DFT results

the reaction N2H4* → 2 NH2* on Ru(0001) precovered with 2.5 acac per nm², 1.59 nm² cell, acac: acetylacetonate
functional: harmonic transition-state theory on optB88-vdW//rev-vdW-DF2
remark: the same calculation in rev-vdW-DF2 missed its lab check on clean surfaces' barriers; any barrier to entering the layer is left out
log10 of the reactive sticking probability at 300 °C, assuming no blocking by the layer: 0.0